{"formula": "GaAlIn₄Sb₆", "sg": "Pm", "xc": "r2SCAN", "excess enthalpy over a mechanical mixture of Pm In₂GaSb₃ and Pm In₂AlSb₃ [meV/atom]": 0.369}
{"formula": "SnSSe", "sg": "P6₃mc", "case": "two-dimensional crystal, 2L", "xc": "LDA", "remark": "doubtful", "E_vac − E_VBM [eV]": 6.8}
{"formula": "Hg₃CdSeTe₃", "sg": "Cm", "xc": "PET-OMat-S+D3(BJ) (machine-learned potential)", "vt (polycrystal) [km/s]": 1.248, "θD from elastic constants [K]": 129.9}
{"formula": "4H-silicon carbide", "sg": "P6₃mc", "case": "(101̄0) facet, 10.7 Å thick hydrogen-passivated film", "xc": "HSE06@PBE", "electron affinity [eV]": 2.0}
{"formula": "Sc₂LuF₉", "sg": "Cmmm", "case": "Al_Sc, 1 out of 4", "xc": "HSE06", "calculated maximum bandgap in the neighbourhood of the Fermi energy [eV]": 8.875, "calculated HOMO-LUMO gap [eV]": 8.875}
{"formula": "InAl₂ScN₄", "sg": "R3̄m", "xc": "PBEsol", "lattice parameter a [Å]": 3.054, "c [Å]": 29.99, "theoretical density [g/cc]": 5.549, "mean nearest-neighbour (NN) spacing [Å]": 2.124, "average distance from Sc to its 6 nearest neighbors [Å]": 2.200, "average distance from Al to its 6 nearest neighbors [Å]": 2.087}
{"formula": "L12 FePt₃", "sg": "Pm3̄m", "case": "(111) facet, d_slab = 4.5 Å", "xc": "r2SCAN", "remark": "not the ground state", "vacuum work function [eV]": 5.4}
{"formula": "TiO2-II", "sg": "Pbcn", "case": "(100) surface, 6.8 Å film", "xc": "PBEsol", "E_surf [J/m2]": 1.3, "experimental value": "TiO2 (rutile, P42/mnm): mean surface energy 2.2 J/m² (anhydrous surface)"}
{"formula": "TiHfS₂Se₂", "sg": "P2/m", "xc": "PBE+D3(BJ)", "mean spacing of neighbouring layers [Å]": 5.825}
{"formula": "Ga₈LiNa", "sg": "C2/m", "xc": "r²SCAN+D3(BJ)-ATM", "mean density of states in a window of roughly ±0.2 eV centred on EF [states/eV per atom]": 0.184}
{"formula": "LiMgAs", "sg": "F-43m", "xc": "HSE06@PBE", "calculated direct gap Eg,dir [eV]": 2.481}
{"formula": "Zn₃F₂Br₄", "sg": "I4/mmm", "xc": "PBEsol", "E_f [eV atom⁻¹]": -1.3}
{"formula": "Ga2AlAs2Sb", "sg": "P3m1", "case": "(11-20) surface, 4.2 Å film", "xc": "PBEsol", "electron affinity [eV]": 3.8}
{"formula": "BNbO₄", "sg": "I4₁/amd", "case": "(110) facet, d_slab = 6.5 Å", "xc": "PBE", "electron affinity [eV]": 5.0}
{"formula": "SnGa₂Ag₉", "sg": "P3̄m1", "xc": "LDA", "mean density of states in a window of roughly ±0.4 eV centred on EF [states/eV per atom]": 0.316}
{"formula": "Fe₂CsAs₂", "sg": "I4/mmm", "xc": "PW91", "mean density of states in a window of roughly ±0.2 eV centred on EF [states/eV per atom]": 0.774, "degree of spin polarisation around EF [%]": -66.52, "largest on-site spin moment [Bohr magnetons]": 1.011}